crystal & space group & theory & remark & top zone-centre optical mode [1/cm] \\
\hline
Ba3FeSb2O6 & No. 164 & MACE-MPA-0 (machine-learned potential) & not the ground state; without LO-TO splitting & 580 \\